{"compound": "La2Re3O9", "space_group": "P63/m", "system": "(0001) surface", "method": "r2SCAN", "surface energy σ [J/m^2]": 1.30}
{"compound": "GaCrGeS5", "space_group": "P-1, No. 2", "method": "r2SCAN+rVV10", "ΔEf [eV per atom]": -0.69}
{"compound": "Ti8Ta6N11", "space_group": "R-3m, No. 166", "method": "r2SCAN", "bulk modulus K [GPa]": 294}
{"compound": "La2CuGaAl6", "space_group": "P4mm", "method": "r2SCAN", "magnetization M [μB/atom]": 0.00}
{"compound": "CrF", "space_group": "Pnma, No. 62", "method": "r2SCAN+U", "modulus of elasticity in shear [GPa]": 24, "Young's modulus of elasticity [GPa]": 63}
{"compound": "Ba2Fe3PdAs4", "space_group": "Ibam, No. 72", "method": "r2SCAN", "modulus of elasticity in shear [GPa]": 31, "Young's modulus of elasticity [GPa]": 79}
{"compound": "LTT La2NiO4", "method": "r2SCAN+U", "calculated energy band gap [eV]": 2.53, "lab value": "La2NiO4 (K2NiF4 type): band gap 4.0 eV (stoichiometric)"}
{"compound": "PtAlNbO6", "space_group": "P2/m, No. 10", "method": "r2SCAN", "ΔEf [eV per atom]": -2.25}
{"compound": "ScRuMoO6", "space_group": "C2, No. 5", "method": "r2SCAN", "remark": "the magnetic order is undecided", "magnetization M [μB/atom]": 0.00}
{"compound": "MgMo2O5", "space_group": "Cmcm, No. 63", "method": "DFT (HSE06)", "Eg (HSE06 starting point for G₀W₀) [eV]": 1.89}
{"compound": "Th2TiWN6", "space_group": "R3, No. 146", "method": "AFQMC on the volume (with the RPA's size correction)", "equilibrium volume V0 from auxiliary-field QMC [Å^3/atom]": 12.61, "relative AFQMC correction to the equilibrium volume [%]": -0.4}
{"compound": "PbSn7S8", "space_group": "R3, No. 146", "method": "HSE06", "calculated energy band gap [eV]": 1.83}
{"compound": "Mg3FeInN4", "space_group": "P1, No. 1", "method": "r2SCAN", "ΔEf [eV per atom]": -0.57}
{"compound": "orthorhombic Gd2TiO5", "method": "r2SCAN", "remark": "the magnetic order is undecided", "largest atom-resolved magnetic moment [Bohr magnetons]": 6.87, "volume magnetization μ0M [T]": 0.00, "energetic preference for ferromagnetism over the lowest-lying alternative ordering [meV per magnetic atom]": -2.5}
{"compound": "Ga2GeO5", "space_group": "Pnnm, No. 58", "method": "r2SCAN", "modulus of elasticity in shear [GPa]": 63, "Young's modulus of elasticity [GPa]": 163}
{"compound": "Rb4NaGeO3(NH)(NH2)", "space_group": "P-1", "method": "r2SCAN", "mean atomic volume [Å^3/atom]": 17.0}